Calculated properties

crystal, case, functional, remark, net atomic charge of the reacting Si in the TS from Bader analysis [e], net atomic charge of the reacting C in the TS from Bader analysis [e], net atomic charge of the reacting F in the TS from Bader analysis [e], net atomic charge of the reacting O in the TS from Bader analysis [e]
amorphous SiO2 functionalized with Si-CH3 at 4.1 groups per nm², "etch step (*O)2Si(CH3)2 + HF(g) + H2O(g) → (*O)2SiF(CH3) + CH4(g) + H2O(g) (HF replacing CH3, with H2O as the proton's relay), cleavage of the 1.85 Å bond of the Si initially coordinated by O at 1.64 and 1.65 Å and C at 1.84 and 1.85 Å, cell area 1.45 nm²", r2SCAN+rVV10, one patch of a glass that a learned potential made; one site of one small amorphous model; charges from the smooth valence density, 3.06, -0.76, -0.86, -1.26